Simulation summary

With MEAM (force field), we obtain for Co2Ni3 (No. 166) a V/N of 11.0 Å^3/atom.
With MACE-MPA-0 (machine-learned potential), we obtain for Sr3CaPd2Ni2As8 (No. 8) a V/N of 21.0 Å^3/atom.
With hybrid DFT (HSE06), we obtain for Rb2Na3Br5 (No. 12) a V/N of 33.4 Å^3/atom.
Calculations on Au6ZnCu (P4/mmm) with DFT (r2SCAN) yield a V/N of 16.4 Å^3/atom.